First-principles data

When a (110) thin film of Co1 Ru2 Sc3 (≈9-Å-thick layer, film plane {110} in the underlying cubic frame, outermost Co exchanged for Rh) is calculated with HSE06, the work function Φ is 4.1 eV.
We ran r²SCAN on a (11-20)-oriented surface of Al5 Co2 Ni1 Ru2 (space group No. 166) (thickness t = 6.1 Å) and found that its work function Φ is 4.8 eV.
When a (010)-oriented surface of Ag1 Pt2 Ru3 (space group No. 8) (thickness t = 4.1 Å) is calculated with HSE06, the work function Φ is 4.6 eV.
We ran rMS-RPBEl on a (0001) thin film of aluminum (Al) (about 14 Å thick, with titanium in place of the outermost aluminum) (remark: doubtful) and found that its work function Φ is 4.3 eV.
We ran PBEsol on a (110)-oriented surface of ordered InP0.5Sb0.5 (space group No. 38) (thickness t = 3.6 Å) and found that its work function Φ is 4.5 eV.
When a (100)-oriented surface of La1 Mg1 Pd1 Si2 (space group No. 119) (thickness t = 12.5 Å) is calculated with PBEsol, the work function Φ is 3.8 eV.
We ran PBEsol on a (11-20)-oriented surface of Ga1 Ge1 N2 Ti4 (space group No. 187) (thickness t = 6.0 Å) and found that its work function Φ is 3.6 eV.
When a (110)-oriented surface of C2 Hf1 N3 Ti4 (space group No. 107) (thickness t = 4.3 Å) is calculated with r²SCAN, the work function Φ is 2.7 eV.
We ran HSE06 on the (010) surface of Sc6Sb5Te (space group C2/m) (18.5 Å film) and found that its work function Φ is 4.0 eV.
When the (100) surface of LaPt (space group Cmcm) (7.9 Å film) is calculated with r²SCAN, the work function Φ is 3.0 eV.
When a (100)-oriented surface of Al4 Ir3 Rh1 (space group No. 139) (thickness t = 10.6 Å) is calculated with r²SCAN, the work function Φ is 5.1 eV.
We ran HSE06 on a (100)-oriented surface of Hf2 N1 Ni1 Zn1 (space group No. 129) (thickness t = 11.9 Å) and found that its work function Φ is 3.7 eV.
We ran PBEsol on a (100)-oriented surface of N2 Nb1 V1 (space group No. 44) (thickness t = 4.3 Å) and found that its work function Φ is 3.9 eV.
When a (100)-oriented surface of Co2 Ni8 Zn1 (space group No. 12) (thickness t = 6.1 Å) is calculated with HSE06 (remark: doubtful), the work function Φ is 4.2 eV.
When a (001)-oriented surface of Co1 Ni5 Pd2 (space group No. 71) (thickness t = 22.5 Å) is calculated with r²SCAN, the work function Φ is 4.5 eV.
When O replacing F (OF) (site 1 of 3) in a sheet of F7 In3 Se1 (substitution level 1/21) is calculated with PBEsol (remark: doubtful), the work function Φ is 7.4 eV.
When a (100)-oriented surface of Pd5 Si1 Zn2 (space group No. 55) (thickness t = 8.1 Å) is calculated with HSE12s, the work function Φ is 4.4 eV.
We ran HSEsol on a neutral Ta vacancy (site 1 of 3) in a sheet of Ta3WSe8 (36-atom cell) and found that its work function Φ is 5.6 eV.
We ran HSE06 on a (101)-oriented surface of Ge1 Mo1 Si1 (space group No. 129) (thickness t = 12.4 Å) and found that its work function Φ is 4.9 eV.
We ran r2SCAN+SOC on a (101)-oriented surface of Rh1 Ru1 Zr4 (space group No. 123) (thickness t = 9.4 Å) and found that its work function Φ is 3.0 eV.
We ran HSE06 on the (100) surface of LaIrRhAs2 (space group P4/nmm) (4.3 Å film) (remark: doubtful) and found that its work function Φ is 3.8 eV.
We ran LDA on a (110)-oriented surface of Ir1 Mo1 (space group No. 123) (thickness t = 3.9 Å) and found that its work function Φ is 4.9 eV.
We ran r²SCAN on the (110) surface of TaCu5 (space group P4/mmm) (7.7 Å film) and found that its work function Φ is 4.5 eV.
When a (001)-oriented surface of Ba1 Ir1 P1 (space group No. 64) (thickness t = 11.5 Å) is calculated with r2SCAN+rVV10, the work function Φ is 4.0 eV.